formula & method & remark & result \\
\hline
amorphous Dy$_{0.8}$Hf$_{0.2}$O$_{1.6}$/WSe$_2$ monolayer insulator-semiconductor interface & DFT-r2SCAN & a learned potential made the glass; this method failed its lab check & insulator density 8.537 g/cm³; insulator's optical permittivity 3.921 \\
Ti$_2$AlC deposited on AlN(000-1) & r2SCAN with HSE06 band edges & this method failed its lab check & electron barrier 0.32 eV; hole barrier 5.29 eV \\
HfO$_2$(011) [Pbca]/tetragonal TiAl(101) & r2SCAN+rVV10 & this method missed its lab check & electronic permittivity of the film along the normal 4.80 \\
cubic Ir(111)/cubic Fe(111) & r2SCAN+rVV10 & - & work of separation 4.70 J/m²; shortest distance across 2.41 Å; contact potential 1.80 eV \\
Na$_{0.5}$K$_{0.5}$TaO$_3$/KTaO$_3$ interface on KTaO$_3$(001) & a dielectric-dependent hybrid + SOC & - & hole barrier from the first layer into the second 0.028 eV; calculated first layer's gap 3.856 eV; calculated second layer's gap 3.775 eV \\
YSb deposited on CdSe(0001) & DFT-r2SCAN & - & interface energy -1.18 J/m² \\
Pm-3m VIr3(100) on Pa-3 RuS2(100) & r2SCAN+rVV10 & this method failed a lab check: work of separation & work of separation 3.58 J/m² \\
P63/mmc Zn(0001) on P63/m Si3N4(0001) & r2SCAN+rVV10 with HSE06 band edges & this method failed a lab check: a barrier's change between two metals on one substrate & electron barrier 3.65 eV; hole barrier 2.14 eV \\
tetragonal SrO$_2$(001) with a hexagonal AlN(10-10) overlayer & r2SCAN+rVV10 with HSE06 band edges & - & valence offset (film less substrate) 1.01 eV; conduction offset (film less substrate) 1.95 eV \\
largely disordered Zr$_3$Ba electrode on amorphous HfO$_2$ & DFT-r2SCAN & a learned potential made the glass; this method failed its lab check & effective work function 3.230 eV \\
Os(0001) on a bixbyite-structured In$_2$O$_3$(110) substrate & r2SCAN+rVV10 with HSE06 band edges & - & electron barrier 0.01 eV \\
PtSeTe/In2Se3-oct heterobilayer & r2SCAN+rVV10 with HSE06 band edges & unreliable, as it has next to no gap; this method failed a lab check: barrier for holes & hole barrier from the lower sheet into the upper -1.683 eV \\
BaZrO$_3$/LaLuO$_3$ interface on LaInO$_3$(001) & a dielectric-dependent hybrid + SOC & this method failed a lab check: barrier for electrons & electron barrier from the first layer into the second 2.148 eV \\
cubic LaSn$_3$(100)/orthorhombic VB(010) & r2SCAN+rVV10 & - & work of separation 3.56 J/m²; shortest distance across 2.64 Å; contact potential 0.56 eV \\
AuIn2 on AlGaN2(10-10) & DFT-r2SCAN & - & interface energy 1.70 J/m² \\
BaGe0.75Hf0.25O3/YLu0.75Ga0.25O3 interface on BaGe0.75Hf0.25O3(001) & a dielectric-dependent hybrid + SOC & this method failed a lab check: barrier for electrons & electron barrier from the first layer into the second 2.794 eV \\